Simulation summary

trigonal intermetallic Sc2Cu3Zn (space group P-3m1, No. 164), in the unit cell of Sc2Ir3Zn | GGA-PBEsol | DOS within ~0.2 eV of EF: 0.621 states/eV per atom | Drude plasma energy ħω_p averaged over directions: 4.572 eV | intraband plasma frequency ωp (E ∥ ab): 4.295 eV | intraband plasma frequency ωp (E ∥ c): 5.081 eV | mean ρ0 × λ over crystal directions: 10.40 10⁻¹⁶ Ω m² | in-plane ρ0 × λ (⊥ c): 11.16 10⁻¹⁶ Ω m²